Simulation summary

With r2SCAN+U+rVV10, we obtain for Mn2HgCs3Cl9 (#166) a heat of formation of -1.8 eV/atom.
With DFT (PBE), we obtain for SnNiLu (#189) a heat of formation of -0.6 eV/atom.
With r2SCAN+U, we obtain for CrAlO3 (#148) a heat of formation of -2.9 eV/atom.
Calculations on Ge2RuI6 (#12) with DFT (r2SCAN) yield a heat of formation of -0.3 eV/atom.
With DFT (r2SCAN), we obtain for Sn2Ni2Ba (#12) a heat of formation of -0.4 eV/atom.
With DFT (PBE), we obtain for CuAgO2 (#12) a heat of formation of -0.3 eV/atom.
With DFT (r2SCAN), we obtain for BaCu2Pd4O8 (Cmmm) a heat of formation of -0.9 eV/atom.
Calculations on ZnLu2PbO5 (#44) with r2SCANh yield a heat of formation of -2.7 eV/atom.
With r2SCAN+U, we obtain for CaMn4Au3O12 (Im-3) a heat of formation of -1.5 eV/atom.
With r2SCAN+rVV10, we obtain for SnRb2I (#121) a heat of formation of -1.0 eV/atom.
Calculations on Mn2RbSbTe (#107) with r2SCAN+rVV10 yield a heat of formation of -0.7 eV/atom.
Calculations on NbSm6Na9O16 (#3) with hybrid DFT (HSE06) yield a heat of formation of -2.6 eV/atom.